Calculations on Na3In(PO4)2 (C2/m) with DFT (r2SCAN) yield a calculated least direct gap of 4.53 eV.

Calculations on Na2AgAsS4 (I-4) with hybrid DFT (HSE06) yield a calculated least direct gap of 2.14 eV and a calculated band gap with spin-orbit coupling of 2.13 eV.

Calculations on InAlF4 (P4/mmm) with hybrid DFT (HSE06) yield a calculated least direct gap of 4.14 eV and a calculated band gap with spin-orbit coupling of 3.90 eV.

With GW (G₀W₀@r²SCAN), we obtain for Rb2MnF5 (P4/mmm) a calculated least direct gap of 5.57 eV, a calculated band gap with spin-orbit coupling of 5.57 eV, a quasiparticle weight at valence top of 0.76 and a quasiparticle weight at conduction bottom of 0.76.

Calculations on K2Au2ThTe4 (C2/m) with hybrid DFT (HSE06) yield a calculated least direct gap of 0.88 eV, a calculated band gap with spin-orbit coupling of 0.82 eV and a calculated least direct gap with spin-orbit coupling of 0.82 eV.

Calculations on Cs3AcV2O8 (P-3m1) with hybrid DFT (HSE06) yield a calculated least direct gap of 5.14 eV, a calculated band gap with spin-orbit coupling of 5.05 eV and a calculated least direct gap with spin-orbit coupling of 5.05 eV.

Calculations on Pr3Sb5O12 (I-43m) with hybrid DFT (HSE06) (remark: 4f levels left out) yield a calculated least direct gap of 4.28 eV, a calculated band gap with spin-orbit coupling of 4.26 eV and a calculated least direct gap with spin-orbit coupling of 4.26 eV.

With hybrid DFT (HSE06), we obtain for BiAlSCl4 (I-4) a calculated least direct gap of 3.78 eV, a calculated band gap with spin-orbit coupling of 2.62 eV and a calculated least direct gap with spin-orbit coupling of 2.66 eV.

Calculations on InGa2N3 (Cmc21) with hybrid DFT (HSE06) yield a calculated least direct gap of 2.16 eV and a calculated band gap with spin-orbit coupling of 2.16 eV.

With hybrid DFT (HSE06), we obtain for Rb3SmEr2S6 (C2/m) (remark: 4f levels left out) a calculated least direct gap of 3.59 eV.

With hybrid DFT (HSE06), we obtain for Ra3PoSe2 (P-3m1) a calculated least direct gap of 2.48 eV, a calculated band gap with spin-orbit coupling of 1.66 eV and a calculated least direct gap with spin-orbit coupling of 1.80 eV.

With DFT (r2SCAN), we obtain for ScMoO4Cl (C2/m) a calculated least direct gap of 3.59 eV.

With hybrid DFT (HSE06), we obtain for HgAl2Po4 (I-4) a calculated least direct gap of 0.87 eV and a calculated band gap with spin-orbit coupling of 0.00 eV.

With hybrid DFT (HSE06), we obtain for cristobalite-type PON (I212121) a calculated least direct gap of 7.24 eV and a calculated band gap with spin-orbit coupling of 6.74 eV.

Calculations on CaGa2O4 (Ama2) with hybrid DFT (HSE06) yield a calculated least direct gap of 4.36 eV and a calculated band gap with spin-orbit coupling of 4.37 eV.

Calculations on Cs2AgGaCl6 (Fm-3m) with hybrid DFT (HSE06) yield a calculated least direct gap of 2.30 eV and a calculated band gap with spin-orbit coupling of 2.28 eV.

With r²SCAN+rVV10, we obtain for Rb6Au2I3Cl (C2/m) a calculated least direct gap of 3.68 eV and a calculated band gap with spin-orbit coupling of 3.39 eV.

With r²SCAN+U, we obtain for Cs2TlUCl8 (P2/m) a calculated least direct gap of 0.56 eV and a calculated band gap with spin-orbit coupling of 0.42 eV.

With hybrid DFT (HSE06), we obtain for C12H10O16Tb2 (P-1) (remark: 4f levels left out) a calculated least direct gap of 4.72 eV.

With hybrid DFT (HSE06), we obtain for NiPt2O2(AsO4) (C2/c) a calculated least direct gap of 0.38 eV.

Calculations on KZn4(BO3)3 (P2/c) with hybrid DFT (HSE06) yield a calculated least direct gap of 4.78 eV and a calculated band gap with spin-orbit coupling of 4.75 eV.

Calculations on LiPbVO4 (P21/m) with hybrid DFT (HSE06) yield a calculated least direct gap of 4.47 eV, a calculated band gap with spin-orbit coupling of 4.14 eV and a calculated least direct gap with spin-orbit coupling of 4.26 eV.

Calculations on C18H32CdN6O6S2 (P-1) with hybrid DFT (HSE06) yield a calculated least direct gap of 3.87 eV and a calculated band gap with spin-orbit coupling of 3.83 eV.

Calculations on Rb3Ag2UCl9 (C2/m) with hybrid DFT (HSE06) yield a calculated least direct gap of 2.19 eV.

With hybrid DFT (HSE06), we obtain for LaSc(AsO4)2 (P-3m1) a calculated least direct gap of 5.70 eV and a calculated band gap with spin-orbit coupling of 5.66 eV.

Calculations on K2CoPt2S4 (C2/m) with DFT (r2SCAN) yield a calculated least direct gap of 1.00 eV and a calculated band gap with spin-orbit coupling of 0.83 eV.

With hybrid DFT (HSE06), we obtain for C12H12BrIO2 (P-1) a calculated least direct gap of 4.46 eV, a calculated band gap with spin-orbit coupling of 4.28 eV and a calculated least direct gap with spin-orbit coupling of 4.30 eV.

With r²SCAN+rVV10, we obtain for Al(SH)S (Pm) a calculated least direct gap of 4.19 eV.

With hybrid DFT (HSE06), we obtain for Rb2CrCl2F4 (I4/mmm) a calculated least direct gap of 2.65 eV.

With hybrid DFT (HSE06), we obtain for Fe10O9F11 (Pm) a calculated least direct gap of 1.75 eV.

With hybrid DFT (HSE06), we obtain for CaB2C6 (Fmm2) a calculated least direct gap of 1.02 eV and a calculated band gap with spin-orbit coupling of 1.02 eV.

Calculations on RbNbSBr4 (C2) with hybrid DFT (HSE06) yield a calculated least direct gap of 2.73 eV and a calculated band gap with spin-orbit coupling of 2.53 eV.